Simulation summary

complexation reaction [TeCl4(H2O)2] + Cl⁻ → [TeCl5]⁻ + 2 H2O in water
functional: ωB97M-V/SMD//B3LYP-D4 with 12 explicit outer waters plus a DLPNO-CCSD(T) correction found without them
remark: the same calculation in ωB97M-V/SMD missed its lab check; the method's mean absolute error on like measurements is 2.3 log units
log10 of the binding constant at 25 °C: 4.0

beta-silicon nitride, Ge dopant on a Si site paired with a vacant Si site (Ge_Si–Va_Si), charge -1, spin 1/2, about C1 symmetry, nucleus: N with 2 Si at 1.69 Å, with the most spin
functional: DFT-HSE06
net p spin on the atom (in its PAW sphere): 0.509 electrons

gas-phase dissociative ionization e⁻ + InH2(tBu) → InH(tBu) + H⁺ + 2 e⁻
functional: r²SCAN-D4//ωB97X-D3(BJ)
remark: not checked against measurements
thermochemical threshold energy at 0 K: 16.41 eV

a 6-atom Ti cluster on bare θ-TaN(0001), ending in Ta, unreacted with the surface
functional: RPBE
remark: the same calculation in r2SCAN+rVV10 missed its lab check; a larger cell may hold a lower, longer shape
energy of the heaped or upright form less the flat-lying form: 1.10 eV

P replacing Ni at the coincidence interface between NiAl(110) and Ru(0001), areal solute density 1/0.93 nm⁻², commensurate 8:15 surface cells, θ = 30°, ε(Ru) = -0.2%, -2.2%
functional: DFT-r2SCAN
remark: not checked against measurements; an idealized interface, with no sites tried inside the Ru
segregation energy from a substitutional site in bulk NiAl (negative if bound) (most stable site): -2.21 eV

ruthenium monosilicide (#221), bound C–vacancy pair, with the vacancy on the Si site,, C uptake from CH4 with H2 evolution, at a site bordered by 1 Si and 4 Ru, counting the cost of creating the vacancy by moving one Si to its elemental phase
functional: PBEsol on rescaled r²SCAN geometries
remark: not checked against measurements
solution energy (without zero-point energy): 4.65 eV
solution energy (with zero-point energy from r2SCAN): 4.11 eV

gaseous B(allyl)Cl2⁻, doublet, anion of: (allyl)dichloroborane
functional: ωB97X-D3(BJ)
Hirshfeld charge on the B atom: 0.03 e
Hirshfeld charge on the allyl ligand: -0.48 e
least positive Hirshfeld charge on one Cl atom: -0.28 e
most positive Hirshfeld charge on one Cl atom: -0.26 e
Hirshfeld spin population on the B atom: 0.05
Hirshfeld spin population on the allyl ligand: 0.92

O/TiN(111) (1 ML in bulk-continuation N sites, 1/3 of the O present as OH), N atom (in C2H7N, which has no bond to the surface; bonded to H and 2 C) of reacted Sn(NMe2)4 (split into C6H20N3Sn (with H2 from the slab, with no bond to the surface) and C2H7N (with H from the slab, with no bond to the surface)), adsorbate coverage of 1.08 per nm²
functional: r²SCAN ΔSCF on r²SCAN+rVV10 geometries
remark: not checked against measurements; an idealized termination; other products may be lower; the hole is probably overscreened in this small cell
core-level N 1s binding-energy shift (relative to N bonded to 2 C and Sn in gaseous Sn(NMe2)4, after adding the adsorbate-free surface's work function): -0.29 eV
final-state (screening) part of the N 1s shift (relative to N bonded to 2 C and Sn in gaseous Sn(NMe2)4, after adding the adsorbate-free surface's work function): -0.51 eV

4H-silicon carbide, 4H polytype, silicon h site
functional: DFT-PBEsol
distance from Si to C (the 4 nearest C): 1.89 Å
stretching force constant between Si and C (the 4 nearest C): 10.1 eV/Å²

dipolar dissociation (DD) channel e⁻ + WF2Cl4 → Cl⁻ + [WF2Cl3]⁺ + e⁻ (gas phase)
functional: PBE0-D3(BJ)//ωB97X-D3(BJ)
remark: not checked against measurements
thermochemical threshold energy at 0 K: 7.54 eV

SiH4 adsorbed on GaN(0001), with three F for every four top Ga atoms, coverage 0.95 per nm², intact
functional: rev-vdW-DF2//r²SCAN+rVV10
remark: not checked against measurements; the slab has an unscreened polarization field; at best metastable, as a reacted form is lower in r2SCAN+rVV10; a bond of the surface opens
adsorption energy (negative if bound): -0.62 eV

HI(ads) on clean Ir(111), coverage 0.98 per nm², reacted: split into I (on Ir) and H (on Ir), 1 I-H bond opened
functional: rev-vdW-DF2
remark: the same calculation in r2SCAN+rVV10 missed its lab check; other products may be lower
reactive adsorption energy from the gas (negative if exothermic): -2.37 eV

cubic diamond (carbon), vanadium on a lattice site, net charge: -1, number of unpaired electrons: 2
functional: r²SCAN + T-matrix
remark: not checked against measurements; leaves out scattering by the defect's spin or reorientation
resonant phonon-scattering frequency: 7.1 THz

amorphous In-Ga-Zn oxide (In:Ga:Zn = 2:1:2), O atom (bonded to 2 In and 2 Zn at 1.94 to 2.45 Å), defect-free, quenched sample 1
functional: r²SCAN with semicore states
remark: such values missed their lab check; a learned potential made the glass; the sign means little, as η is near 1
quadrupole coupling C_Q of ¹⁷O: -0.78 MHz

acetylacetone (enol) adsorbed on amorphous HfO2 with 6.7 OH per nm², molecular adsorbate, areal density 0.84 nm⁻²
functional: r²SCAN+rVV10
remark: one small patch, and a learned potential made the glass
shortest bond from adsorbate O to surface Hf: 2.37 Å
largest change in O-H bond length on adsorption: -0.042 Å
largest change in C-O bond length on adsorption: 0.011 Å

amorphous Al2O3 surface with OH at an areal density of 7.2 nm⁻², surface O atom (bonded to 2 H and Al; donating an H bond to Cl; 0.1 Å below the adsorbate-free surface's top heavy atom) beside reacted SiMeCl3 (split into CH3Cl2Si (on O) and Cl (with no bond to the surface)), adsorbate coverage of 0.90 per nm²
functional: PBEsol ΔSCF on r²SCAN+rVV10 geometries
remark: its lab check passed, but had no case like this; one small patch, and a learned potential made the glass; the surface is metastable, as it has a lower form; other products may be lower
core-level O 1s binding energy (from the vacuum level of the adsorbate-free surface, calibrated to one measured line): 539.30 eV
core-level O 1s binding-energy shift (relative to the substrate's own line): 3.25 eV